Calculated properties

Q: What does r²SCAN+rVV10 give for the reaction Si-Si + HBr → Si-Br + H-Si of one molecule with one Si-Si bond in hydrogenated amorphous silicon carbide (SiC:H) with 42% H (modelled as Si40C44H60) (at one 2.39 Å bond picked for a low transition state, for a low product and as typical, with the attacked Si bonded to 2 C and 2 Si, and the leaving Si to 1 H, 2 C and 1 Si at angles of 98°, 116° and 116° to the bond, before the molecule comes) (remark: the glass is a bond-switching model)?
A: The Bader charge of the attacked Si is 1.65 e and the Bader charge of the leaving Si is 2.00 e.

Task: estimate the r²SCAN+rVV10 result for the reaction Si-O + HBr → Si-Br + H-O of one molecule with one Si-O bond in Si42C10O64 model of amorphous silicon oxycarbide containing 9 at.% carbon and no hydrogen (pre-reaction complex at one representative 1.67 Å Si–O bond, attacked Si coordinated by 3 O and 1 C, leaving O by 2 Si, Si–O–Si angle 131°) (remark: the glass is a bond-switching model).
Answer: Bader charge of the attacked Si 3.09 e, Bader charge of the leaving O -1.62 e, Bader charge of the molecule's Br -0.30 e and Bader charge of the transferred H 0.28 e

Task: estimate the r²SCAN+rVV10 result for the reaction Si-Si + HCl → Si-Cl + H-Si of one molecule with one Si-Si bond in amorphous Si44O66 (SiOₓ, x = 1.5) (at one 2.42 Å bond picked for a low product, with the attacked Si bonded to 2 O and 2 Si, and the leaving Si to 2 O and 2 Si at angles of 102°, 111° and 117° to the bond, at the transition state) (remark: the glass is a bond-switching model; other bonds change too; the highest of 3 saddles).
Answer: Bader charge of the attacked Si 2.10 e, Bader charge of the leaving Si 1.71 e, Bader charge of the molecule's Cl -0.75 e and Bader charge of the transferred H -0.73 e

Q: What does r²SCAN+rVV10 give for the reaction Si-H + NH3 → Si-NH2 + H2 of one molecule with one Si-H bond in silicon-rich amorphous SiN:H containing 13 at.% hydrogen (modeled as Si52N56H16) (at one 1.48 Å bond picked as typical, with the attacked Si bonded to H at 1.48, N at 1.75, N at 1.77 and Si at 2.41 Å, and the leaving H to 1 Si, with the molecule beside it, before it reacts) (remark: the glass is a bond-switching model; other bonds change too)?
A: The Bader charge of the attacked Si is 2.08 e, the Bader charge of the leaving H is -0.66 e, the Bader charge of the molecule's N is -1.43 e and the Bader charge of the transferred H is 0.46 e.

Task: estimate the r²SCAN+rVV10 result for the reaction Si-C + H2S → Si-SH + H-C of one molecule with one Si-C bond in amorphous SiOCN (hydrogen content 11 at.%, cell composition Si40O40N18C10H14) (at one 2.03 Å bond picked for a low transition state, with the attacked Si bonded to 1 O, 1 N and 2 C, and the leaving C to 4 Si at angles of 99°, 115° and 116° to the bond, at the transition state) (remark: the glass is a bond-switching model; the highest of 2 saddles).
Answer: Bader charge of the attacked Si 2.86 e, Bader charge of the leaving C -2.34 e, Bader charge of the molecule's S -0.52 e and Bader charge of the transferred H 0.21 e